Simulation summary

r²SCAN run on Pt2Rh [P-3m1, No. 164] finished: total magnetic moment per atom = 0.00 μ_B/atom
r²SCAN run on Sn2Ti6C [P-3m1, No. 164] finished: total magnetic moment per atom = 0.00 μ_B/atom
r²SCAN run on Au4NbTi [P4/mmm, No. 123] finished: total magnetic moment per atom = 0.19 μ_B/atom
r²SCAN run on Fe2K3H9 [P6_3/mmc, No. 194] finished: total magnetic moment per atom = 0.00 μ_B/atom
r2SCAN+rVV10 run on Ta2GaAu2Se4 [P3m1, No. 156] finished: total magnetic moment per atom = 0.00 μ_B/atom
r²SCAN run on NiCo2Nb [R-3m, No. 166] finished: total magnetic moment per atom = 0.24 μ_B/atom
r2SCAN+rVV10 run on NpSrRb2S4 [P2/m, No. 10] finished: total magnetic moment per atom = 0.38 μ_B/atom
r²SCAN run on Pt2MnHf8 [C2/m, No. 12] finished: total magnetic moment per atom = 0.00 μ_B/atom